Simulation summary

Formula  Symmetry  System  Theory  Remark  Result
Al3B5N8  Cm  S incorporated on the N sublattice (SN) (site 4 of 6), on 1 of 16 sublattice sites  optB86b-vdW  -  total magnetic moment per cell 0.997 μ_B; largest atomic spin magnetic moment 0.210 μ_B
rutile magnesium fluoride  P42/mnm  neutral F vacancy (VF), -2.4% biaxial strain in the (001) plane, 24-atom supercell  DFT (PBEsol)  -  total magnetic moment per cell 1 μ_B; largest atomic spin magnetic moment 0.044 μ_B
TiSiC2  R3m  neutral Ti vacancy, 28-atom cell  DFT (PBEsol)  -  total magnetic moment per cell 2 μ_B; largest atomic spin magnetic moment 0.345 μ_B
In2AlAs2Sb  P3m1  Si substituting for Sb, under -1.6% of biaxial strain in the (0001) plane (on the ordered crystal's own axes), 1 in 4  DFT (PBEsol)  doubtful  total magnetic moment per cell 0.001 μ_B; largest atomic spin magnetic moment 0.000 μ_B
LiF  Fm-3m  neutral F vacancy, 54-atom cell  DFT-LDA  -  total magnetic moment per cell 1 μ_B; largest atomic spin magnetic moment 0.029 μ_B
gallium telluride  -  neutral Te-on-Ga antisite defect (TeGa) in a sheet, +2.4% in-plane biaxial strain, 36-atom supercell  DFT-LDA  -  total magnetic moment per cell 1 μ_B; largest atomic spin magnetic moment 0.345 μ_B
Tl3AsSe3  R3m  P substituting for Se, 1 in 12  DFT (PBE)  doubtful: the moment doesn't fit the electron count, so bands are partly filled on this k-mesh  total magnetic moment per cell 0.746 μ_B; largest atomic spin magnetic moment 0.145 μ_B
B2 CoFe  Pm-3m  neutral Fe vacancy (VFe), cell size N_atoms = 32  PW91  -  total magnetic moment per cell 68.09 μ_B; largest atomic spin magnetic moment 2.714 μ_B
CdZnO2  Pmn21  Cu substituting for Zn, 1 in 8  DFT (PBEsol)  -  total magnetic moment per cell 1.074 μ_B; largest atomic spin magnetic moment 0.573 μ_B
ordered AlP0.5As0.5  P-4m2  neutral P vacancy (VP) (site 1 of 2), cell size N_atoms = 24  DFT (PBEsol)  doubtful  total magnetic moment per cell 0.334 μ_B; largest atomic spin magnetic moment 0.025 μ_B
ordered Hf0.25Zr0.25Ti0.5O2  Cmm2  vanadium incorporated on the Ti sublattice (site 1 of 2), 25% V doping  PBEsol+U  -  total magnetic moment per cell 0.999 μ_B; largest atomic spin magnetic moment 1.002 μ_B
ordered Sn0.5Ge0.5O2  Cmmm  neutral Sn vacancy (VSn), cell size N_atoms = 24  DFT (PBEsol)  doubtful  total magnetic moment per cell 3.969 μ_B
InGa5P5As  P3m1  Ti incorporated on the Ga sublattice (TiGa) (site 4 of 5), 20% Ti doping  RPBE  -  total magnetic moment per cell 1 μ_B; largest atomic spin magnetic moment 0.906 μ_B
Cs2ZrBr3I3  R3m  neutral Cs vacancy (VCs) (site 2 of 2), cell size N_atoms = 36  r2SCAN meta-GGA  doubtful  total magnetic moment per cell 0.994 μ_B
Ca2NI  R-3m  neutral I vacancy (VI), cell size N_atoms = 28  DFT-LDA  doubtful  total magnetic moment per cell 0.000 μ_B; largest atomic spin magnetic moment 0.000 μ_B
O3-type sodium chromium disulfide  -  neutral S vacancy (VS), cell size N_atoms = 28  DFT (PBEsol)  -  total magnetic moment per cell 21 μ_B; largest atomic spin magnetic moment 2.755 μ_B